Computed values

detailed balance with unit sticking on rev-vdW-DF2 predicts that CH3Cl adsorbed on the Ni/Si-terminated NiSi(111) surface (remark: this method missed its lab check on binding energies) has a desorption rate constant at 200 °C, log10(k/s⁻¹) of 11.1, a desorption rate constant at 300 °C, log10(k/s⁻¹) of 11.6 and a desorption rate constant at 400 °C, log10(k/s⁻¹) of 11.9.
TASK gives an N vacancy near the interface of Si3N4 on the polar faces of Al0.25Ga0.75N (3.7 Å from the N-face Al0.25Ga0.75N (000-1) interface (interface 2) into the amorphous Si3N4, bonded to 3 Si) (remark: one site in one model; includes a wider rearrangement of the stack; the defect moves or rebonds away from this site; not converged with the cell's size; the same calculation in HSE06 missed its lab check) a disproportionation energy U_eff for 2 D^q → D^(q+1) + D^(q−1), q = +2 of -2.09 eV.
PBE0-D3(BJ)//ωB97X-D3(BJ) predicts that the gas-phase dissociative electron attachment e⁻ + TeH(SiH3) → TeH + SiH3⁻ (remark: not checked against measurements) has a thermodynamic threshold energy at 0 K of 1.31 eV.
RPBE gives Re substituting for Mo at the Σ9 (114)[1-10] symmetric tilt grain boundary in bcc Mo (rhenium at an areal density of one atom per 0.21 nm² of interface, tensile loading normal to the interface at 0 K, no transverse strain allowed, 36-site bicrystal with a minimum width of 4.5 Å and interfaces 14 Å apart) (remark: not checked against measurements) a segregation-induced change in ideal GB tensile strength relative to the clean GB of 16.5 %.
HSE06-D3(BJ)//r²SCAN+rVV10 gives the reaction O-Hf(NEtMe)3* + O3 → O-Hf(NEtMe)2(NMeCHMe-OOOH)* (oxidant's insertion; following O-H* + Hf(NEtMe)4 → O-Hf(NEtMe)3* + HNEtMe; the grafted Hf is bonded to one O and one OH of the surface) on α-cristobalite SiO2(101) with 4.9 single Si-OH groups per nm² (surface cell area 1.63 nm²) (remark: not checked against measurements) an energy of reaction, from isolated reactants to product of -2.29 eV.
PBEsol gives B-doped wurtzite AlN with B on 4.17% of cation sites ((0001) film, equibiaxial strain -1%, one SQS realization, cell contents Al46B2N48) (remark: not checked against measurements) an open-circuit longitudinal sound velocity along the c axis of 11.15 km/s.
ωB97M-V/SMD//B3LYP-D4 predicts that the intermediate in the aqueous cleavage of the Sn-O bond of Sn(OH)3-OSn(OH)2CH3 (a cluster model of a tin-oxo resist) by H3PO4 (3 further explicit waters, etchant at 1 mol/L, a path on which the metal first binds the new group; at this point: with the bond whole and a new group other than water on the metal) has a Sn-O WBO (bond to leaving group) of 0.38, an IAO partial charge of the central Sn of 1.95 e and an IAO charge on the leaving O of -0.86 e.
HSE06 on r²SCAN geometries gives AsGa (F-43m) (under [110] uniaxial compressive stress) (remark: past the first instability in r2SCAN; on a coarse k-mesh that may miss the band edges) an energy gap Eg at the strain of maximum r2SCAN stress of 0.00 eV.
PBE0-D3(BJ) predicts that the gas-phase reaction V(OtBu)4 + H2O → V(OH)(OtBu)3 + tBuOH (remark: not checked against measurements) has a molar enthalpy of reaction, Δ_rH_m, at 298 K of 21.4 kJ mol⁻¹ and a reaction entropy ΔSr (298 K, 1 bar) of 51 J/(mol K).
rev-vdW-DF2 predicts that solid Zr(C16H20)(BH4)2 (C16H20 has SMILES CC(C)(c1ccc[cH-]1)C(C)(C)c1ccc[cH-]1) (2 formula units per primitive cell of the P-1 molecular crystal) (remark: this method missed its lab check on differences between like compounds; this functional's sublimation energies depend on the pseudopotentials) has a magnitude of the static lattice energy (vibrations neglected) of 135.3 kJ mol⁻¹, a sublimation enthalpy at 298 K from the static energy with a −2RT correction of 130.4 kJ mol⁻¹, a crystal dissociation energy into unrelaxed monomers of 138.5 kJ mol⁻¹ and an energy of the gas-phase optimised molecule relative to the isolated molecule in its crystal conformation of -3.2 kJ mol⁻¹.
RPBE//r²SCAN+rVV10 gives the reaction GaCH3(g) → GaCH3* (adsorption of a growth species) on clean AlN(000-1) 2x2, Al adatom model (surface cell area 1.00 nm²) (remark: not checked against measurements) a reaction energy for adsorption (negative if exothermic) of -1.67 eV.
HSE06 on r²SCAN geometries predicts that an O atom (bonded to 1 Ga and 3 Zn; 2.76 Å from the defect) at an O vacancy (charge +2; the missing O was bonded to 2 Ga and 2 Zn; nearest metals Zn at 2.4 Å, Ga at 2.4 Å, Zn at 2.5 Å, Ga at 3.0 Å and Zn at 3.1 Å) in In-Ga-Zn oxide (amorphous, 1:3:6 metal atomic ratio) (remark: such values missed their lab check; a learned potential made the glass; the sign means little, as η is near 1) has a ¹⁷O quadrupolar coupling constant C_Q of -3.11 MHz.
r²SCAN-D4//PBE0-D3(BJ) predicts that the gas-phase reaction In(NMe2)3 + NH3 → In(NH2)(NMe2)2 + HNMe2 (remark: not checked against measurements; the saddle lies below the separated products; the reactants first form a complex; the barrier from the reactants' complex may be much higher) has a ΔH‡ (298 K), one step, relative to separated reactants of -32.9 kJ mol⁻¹.
r²SCAN+rVV10 gives polar orthorhombic (Pca21) HfO2 with Y on 3.12% of the cation sites and Ta on 3.12% of the cation sites (zero stress, one Hf30YTaO64 special quasirandom structure (SQS)) (remark: not checked against measurements) a unit-cell parameter a of 5.236 Å, a b of 5.024 Å and a cell length c of 5.050 Å.
ωB97M-V//PBE0-D3(BJ) gives the gas-phase reaction SnCl4 + H2S → SnCl3(SH) + HCl (remark: not checked against measurements; the barrier from the reactants' complex may be much higher) a ΔH‡ (298 K), one step, relative to separated reactants of 77.8 kJ mol⁻¹, a ΔG‡ (298 K, 1 bar), one step, relative to separated reactants of 119 kJ mol⁻¹, a ΔG‡ (500 K, 1 bar), one step, relative to separated reactants of 147 kJ mol⁻¹ and a ΔG‡ (700 K, 1 bar), one step, relative to separated reactants of 174 kJ mol⁻¹.
rev-vdW-DF2 gives cyclo[C(CHC)CHCHCHCHCH]* on Ru(10-15) a d_min(C–Ru), adsorbate C to surface Ru of 2.17 Å and a longest intra-adsorbate C-C bond length of 1.48 Å.
r²SCAN+rVV10//rev-vdW-DF2 predicts that HCHO(ads) on NiSi2(111) with Si termination (remark: the same calculation in rev-vdW-DF2 missed its lab check on binding energies) has a G_ads (harmonic), 10 Pa, 200 °C of -0.31 eV, a G_ads (harmonic), 10 Pa, 300 °C of -0.05 eV and a G_ads (harmonic), 10 Pa, 400 °C of 0.20 eV.
transition-state theory on rev-vdW-DF2//r²SCAN+rVV10 predicts that the etch step *Ti + *OH + HF(g) → *Ti-F + H2O(g) (HF turning OH into H2O; once the site has reacted with 1 HF) on clean anatase TiO2 (101) slab (surface unit cell of 1.16 nm²) (remark: not checked against measurements; the barrier may be largely the molecule's release from another site; the products lie above the transition state) has a log10 of the reaction rate per free site (s⁻¹) from the gas at 1 Torr and 600 °C of 4.1, a log10 of the rate constant (s⁻¹) from the adsorbed state at 25 °C of 7.3, a log10 of the rate constant (s⁻¹) from the adsorbed state at 250 °C of 9.7 and a log10 of the rate constant (s⁻¹) from the adsorbed state at 600 °C of 11.1.
r²SCAN+rVV10//rev-vdW-DF2 gives SiH3 adsorbed on Rh(111) precovered with 1.9 acac per nm² (1.57 nm² cell, acac: acetylacetonate) (remark: the same calculation in rev-vdW-DF2 missed its lab check on clean surfaces; an adsorbed state may be short-lived; the slab's lower magnetic state isn't used) a formation energy referenced to gas-phase SiH4 and H2 of -2.31 eV.
LAK gives Heusler InMgNi2 (r2SCAN-relaxed structure) an average Fermi velocity of 6.43 ×10⁵ m/s.
HISS gives a Ge dangling bond with three Ge back-bonds in the near-interface region of Ge(111) covered by GeO2 (1.0 Å into the Ge from interface 1, Fermi level at the VBM of Ge, against H2 molecules) (remark: one site in one model; not checked against measurements) a formation energy in charge state +1, referenced to the H-passivated site of 1.04 eV, a formation energy in charge state 0, referenced to the H-passivated site of 0.89 eV and a formation energy in charge state -1, referenced to the H-passivated site of 1.27 eV.
RPBE on r²SCAN geometries predicts that Au in solid solution in NTa2 (P-31m) (chemical potentials bounded by the elemental phases or spontaneous vacancy formation, competing compounds not considered) (remark: not checked against measurements) has an equilibrium interstitial diffusion activation energy Q in the Ta-rich limit, measured from its lowest-energy site of 5.34 eV and an equilibrium interstitial diffusion activation energy Q in the N-rich limit, measured from its lowest-energy site of 6.51 eV.
HISS predicts that a Si dangling bond (backed by three N) near the interface of Si3N4 on the polar faces of GaN (5.1 Å into the amorphous Si3N4 from interface 2, the N face, (000-1), of GaN against Si3N4, total charge 0, reaction: among the atoms of Si-H + NH3, a step that breaks Si-H, Si-H and N-H and forms Si-H, Si-H and H-N) (remark: one path at one site in one model; not checked against measurements) has a ΔE_rxn of 0.00 eV.
harmonic transition-state theory on RPBE//rev-vdW-DF2 predicts that CH2CH(CH2)O* dissociation to CH2CHCH2* + O* at the (111) surface of iridium has a 200 °C forward rate constant, log10(k/s⁻¹) of 0.7, a 300 °C forward rate constant, log10(k/s⁻¹) of 3.0, a 400 °C forward rate constant, log10(k/s⁻¹) of 4.5 and a log₁₀(k_−1/s⁻¹), reverse step, per site with θ = 1 for each reacting adsorbate, T = 300 °C of -1.2.
harmonic transition-state theory on r²SCAN+rVV10//rev-vdW-DF2 predicts that the reaction SiCl2CH3* → SiClCH3* + Cl* on Si-terminated CoSi2(111) (remark: the same calculation in rev-vdW-DF2 missed its lab check on barriers) has a 200 °C forward rate constant, log10(k/s⁻¹) of 10.7, a 300 °C forward rate constant, log10(k/s⁻¹) of 11.0, a 400 °C forward rate constant, log10(k/s⁻¹) of 11.2 and a log₁₀(k_−1/s⁻¹), reverse step, per site with θ = 1 for each reacting adsorbate, T = 300 °C of 9.6.
HSE06 predicts that a pair made of a C dopant on a Si site and a C dopant on a Si site (C_{Si}–C_{Si}) in β-N4Si3 (charge -1, spin 1/2, about C1 symmetry, nucleus: N with 1 C at 1.45 Å and 2 Si at 1.75 to 1.77 Å, 1.45 Å from the atom with the most spin) (remark: this charge is never the stable one) has a local p-channel spin population (PAW-sphere projection) of 0.034 electrons.
transition-state theory on optB88-vdW//r²SCAN+rVV10 predicts that the reaction MoCl5 → MoCl4* + Cl* on clean NiAl(110) surface (0.92 nm² surface unit cell, gas-phase pressure of 10 Pa) (remark: r2SCAN+rVV10 missed its lab check on sticking probabilities; a higher saddle may lie on the way; an upper limit; no saddle was found) has a log10 of the reactive uptake coefficient at 250 °C of 0.0.
r²SCAN gives Mo-site Cl at the commensurate tetragonal MoSi2(110)/TiN(111) heterointerface, N-terminated on the TiN side (most favorable segregation site, 1 solute per 0.71 nm², supercell with 4:9 surface cells, rotation angle 0.1°, in-plane strains in TiN of 0.9% and 0.6%) (remark: an idealized interface, with no sites tried inside the TiN) a shortest Cl–Si interatomic distance involving the solute of 2.09 Å, a shortest Cl–Mo interatomic distance involving the solute of 2.45 Å, a shortest Cl–N interatomic distance involving the solute of 2.51 Å, a Bader charge of solute Cl of -0.81 e and a Voronoi cell volume of the Cl solute of 15.7 Å3.
HSE06 (relaxed in HSE06) predicts that amorphous indium gallium oxide (1:2 In:Ga) with one O replaced by Cl (site: O, original bonds: O–Ga 1.87 Å, O–Ga 1.88 Å, O–Ga 2.04 Å) (remark: a learned potential made the glass; not checked against measurements; one site in one model) has an incorporation energy of ½Cl2 into the O vacancy (initial charge 0, final charge +1, Fermi energy at the CBM, negative if exothermic) of -1.79 eV and an incorporation energy of ½Cl2 into the O vacancy (initial charge +2, final charge +1, Fermi energy at the CBM, negative if exothermic) of -1.56 eV.
rev-vdW-DF2 gives one Cu atom on free-standing monolayer 1H-TaS2 with one Ta vacancy (at its deepest site) a perpendicular distance from the mid-plane of the sheet of 0.26 Å, an atoms-in-molecules (AIM) charge on Cu of 0.53 e, a Hirshfeld spin moment of Cu of 0.00 μ_B, a net spin magnetization of 0 μ_B, a distance of closest approach between Cu and S atoms of 2.30 Å and a distance of closest approach between Cu and Ta atoms of 3.02 Å.
HSE06 on r²SCAN geometries predicts that an In atom (bonded to 4 O and 1 H; to 5 O without the defect; 1.86 Å from the defect) at an O vacancy holding one H (charge +1; as H on metal; the missing O was bonded to 1 In and 2 Zn; nearest metals Zn at 1.8 Å, In at 2.2 Å, Zn at 2.9 Å, Ga at 3.1 Å and Ga at 3.2 Å) in amorphous InGaZnO4 of low density (5.24 g/cm³) (remark: such values missed their lab check, which had only other elements; a learned potential made the glass) has a C_Q(¹¹⁵In) of 344 MHz.
r²SCAN predicts that undoped tetragonal ZrO2 (P42/nmc) with charge-uncompensated vacancies on 4.69% of O sites (unstrained Zr32O61 supercell) (remark: the same calculation in r2SCAN+rVV10 missed its lab check) has a ⟨ε^S⟩, static relative permittivity of 52.3, a minimum principal value of the static relative permittivity tensor at fixed strain of 18.7, an intermediate principal static dielectric constant at constant strain of 65.7 and a largest principal static dielectric constant at fixed strain of 72.5.